Simulation summary

orthorhombic MoWTl2O8 [#71] by DFT (r2SCAN) => average distance from W to its 6 nearest neighbors 1.946 Å